At the r²SCAN+U level, VP<sub>4</sub>O<sub>12</sub> in C2/m, monoclinic shows a width of the fully spin-polarized energy window below the VBM of 0.33 eV and a spin splitting between the conduction band edges of 0.81 eV.